First-principles data

splitting of Ru(PF3)5* into Ru(PF3)4* and PF3* on the (0001) face of ruthenium with preadsorbed nitrogen at 3.8 × 10¹⁴ cm⁻², 1.59 nm² cell by harmonic transition-state theory on r2SCAN+rVV10//rev-vdW-DF2 (remark: the same calculation in rev-vdW-DF2 missed its lab check on clean surfaces' barriers; the barrier may be too high, as the path starts above the reactants' lowest state; further bonds break past the saddle) => log10 of the forward rate constant in s⁻¹ (200 °C) 2.9, log10 of the forward rate constant in s⁻¹ (300 °C) 4.6, log10 of the forward rate constant in s⁻¹ (400 °C) 5.8, log10 of the reaction probability per collision from the gas (300 °C, if the layer doesn't block it) -5.9